DFT results

substrate-free ZrO₂ film 6 cation layers thick, cut parallel to the (100) plane of the non-polar Pbcn crystal, indexed on a 5.0 × 5.6 × 5.2 Å cell, with 1 HF taken up on each face per 29 Å² cell | r2SCAN on r2SCAN+rVV10 geometries (remark: not checked against measurements; the Pbcn crystal isn't quite a minimum; sensitive to the arrangement of H) | magnitude of the difference between its faces' vacuum levels 0.00 eV
a free-standing (100) film of 8 cation layers cut from rock salt (Fm-3m) ZnO, 2×2 cell, with 2 H2O taken up on each face per 36 Å² cell | LDA on r2SCAN+rVV10 geometries (remark: not checked against measurements; sensitive to the arrangement of H) | magnitude of the difference between its faces' vacuum levels 0.01 eV